Within r²SCAN+rVV10, Br5IrLa4 (No. 12) is found to have a ΔHf of -1.78 eV/atom.
F3Sn (No. 225) was studied in r2SCAN, where its ΔHf equals -2.57 eV/atom.